First-principles data

1. InGaZnO4 [P2/m], complex of a lithium atom occupying a zinc lattice site and fluorine in an interstitial position (Li_{Zn}–F_{i}), Ga and Zn ordered in rows, charge -1, spin 1/2, about C1 symmetry, nucleus: F with 1 Li at 1.80 Å, 1 Ga at 1.87 Å and 1 Zn at 2.13 Å, part of the defect, 2.19 Å from the atom with the most spin: PBEsol on HSE06 geometries net spin on the atom (in its Voronoi cell) 0.083 electrons
2. C2H5-precovered Ru(0001) (4.9 C2H5 per nm²) with adsorbed CH3CH2I, surface cell area 1.02 nm²: RPBE//rev-vdW-DF2 (remark: the same calculation in rev-vdW-DF2 missed its lab check on clean surfaces; the layer has a lower arrangement that the search missed; the search may have missed a lower arrangement of the layer) adsorption energy (negative if bound) 0.45 eV, change in adsorption energy from the clean surface (positive if weaker) 0.89 eV
3. reaction Ir(C2H4)2(acac)* → Ir(CH3C(O)CC(CH3)O)(C2H4)2* + H* on Ir(211) precovered with 1.6 acac per nm², 1.82 nm² cell, acac: acetylacetonate: rev-vdW-DF2 (remark: this method missed its lab check on clean surfaces' barriers; the layer has a lower arrangement that the search missed; the layer rearranges into a higher form than its reference, and a lower one may exist; the search may have missed a lower arrangement of the layer) activation barrier from the adsorbed reactant 0.90 eV, energy of the transition state relative to the gas-phase reactant -1.42 eV, energy of the transition state less that on the clean surface, both relative to the gas 0.95 eV
4. amorphous phase of HfAl2O5, reaction Hf-O + NH3 → Hf-NH2 + H-O of one molecule with one Hf-O bond, at the transition state of one 1.96-Å bond, selected as giving a low product energy, whose attacked Hf carries 6 O and whose leaving O carries 2 Hf set at 139° to the bond: r2SCAN+rVV10 (remark: a learned potential made the glass; other bonds change too; leaves out any barrier to the bond's final parting) imaginary wavenumber with the rest of the glass held still 290 cm-1, distance from the attacked Hf to the leaving O 2.12 Å, distance from the attacked Hf to the molecule's N 2.59 Å, distance from the molecule's N to the transferred H 1.13 Å, distance from the leaving O to the transferred H 1.29 Å
5. an extra Pt atom in amorphous HfO2, Fermi level at mid-gap: r2SCAN+rVV10 on r2SCAN geometries (remark: not checked against measurements; a learned potential made the glass) most stable charge state 0.00 e
6. WC [P-6m2], WC-type, uniaxial strain perpendicular to (0001), lateral lattice parameters fixed: DFT (r2SCAN) stiffness of the softest long-wavelength acoustic wave (at 12% tensile strain) 157.3 GPa
7. baddeleyite (ZrO2), scandium atom occupying a zirconium lattice site (Sc_{Zr}), charge +1, spin 1, about C1 symmetry, nucleus: Zr with 7 O at 2.06 to 2.25 Å, 2.19 Å from the atom with the most spin: hybrid DFT (HSE06) (remark: a lower, rearranged state exists; the isotropic part is numerically unsure by about 3 MHz; the isotropic part lacks core polarization) principal ⁹¹Zr hyperfine value (smallest in size) 4.89 MHz, principal ⁹¹Zr hyperfine value (middle in size) 5.16 MHz, principal ⁹¹Zr hyperfine value (largest in size) 5.97 MHz
8. α-PdCl2(110) slab, reaction Pd* + DME(g) → Pd(DME)* (DME = 1,2-dimethoxyethane) at a top Pd atom (originally bonded to 4 Cl), 1.55 nm² surface cell: r2SCAN+rVV10 (remark: not checked against measurements; a state may be metastable) reaction energy of the ligand's uptake 0.07 eV
9. bare (110) face of GaAs, surface Ga atom (bonded to 3 As, and to F of the adsorbate; 0.3 Å below the adsorbate-free surface's top heavy atom; one of 4 alike) beside reacted SF6 (split into F3S (with no bond to the surface) and 3 × F (on Ga)), adsorbed at an areal density of 0.74/nm²: r2SCAN ΔSCF on r2SCAN+rVV10 geometries (remark: its lab check passed, but had no case like this; other products may be lower) core-level Ga 2p3/2 binding-energy shift (relative to the substrate's own line) 0.38 eV, initial-state part of the Ga 2p3/2 shift (relative to the substrate's own line) -0.08 eV, final-state (screening) part of the Ga 2p3/2 shift (relative to the substrate's own line) 0.46 eV
10. reaction 2 MoOCl4(g) + 2 SiH4(g) → MoSi2(s) + MoO2Cl2(g) + 3 Cl2(g) + 4 H2(g): rev-vdW-DF2 (remark: this method missed its lab check, putting depositions too far uphill) electronic reaction energy 4.44 eV, reaction free energy with each gas at 1 bar (200 °C) 2.08 eV, reaction free energy with each gas at 1 bar (300 °C) 1.63 eV, reaction free energy with each gas at 1 bar (400 °C) 1.18 eV
11. Si(100)-(2×1), with one H on each dimer atom, band of the C-C stretch of CH bonded to two C (mixed with the bend of CH bonded to two C; the 3rd highest in wavenumber of 4 such; one mode per cell) at the reacting site after the step Si-H* + SiPh(OMe)3 → Si-SiPh(OMe)2* + MeOH, 1.2 nm² cell: rev-vdW-DF2 (remark: the product may have lower forms) harmonic wavenumber 1294 cm-1
12. reaction Ru(dmbd)(CO)3* → Ru(CH3C(CH2)C(CH2)CH2)(CO)3* + H* on Al-terminated RuAl(100) precovered with 22.3 Ru per nm², 1.61 nm² cell, dmbd: 2,3-dimethylbutadiene: RPBE//rev-vdW-DF2 (remark: an adsorbed state may be short-lived; it may split as it lands; the search may have missed a lower arrangement of the layer) activation barrier from the adsorbed reactant 0.35 eV